First-principles data

Calculations on InTe2 in P63/mmc, #194 with r2SCAN+rVV10 yield a ΔEf of -0.2 eV atom⁻¹.
Calculations on Al2GaFe in P42/mnm, #136 with DFT-r2SCAN yield a ΔEf of -0.2 eV atom⁻¹.
With r2SCAN+rVV10, we obtain for MoCdTe2 in R-3m, #166 a ΔEf of -0.1 eV atom⁻¹.
Calculations on MnLaSbTe in P4/nmm, #129 with DFT-HSE06 yield a theoretical band gap of 0.0 eV.
Calculations on VCrCoCaSe6 in P-1, #2 with DFT-r2SCAN (remark: the magnetic order is undecided) yield a magnetic moment per atom of 0.5 μB per atom.
Calculations on NbIn2Zn2N5 in Pna21, #33 with DFT-r2SCAN yield a volume of 14 Å³ per atom.
Calculations on Al2MgSiO6 in P21/c, #14 with DFT-r2SCAN yield a volume of 10 Å³ per atom.
With r2SCAN+U+rVV10, we obtain for TiN2O6 in P21, #4 a volume of 12 Å³ per atom.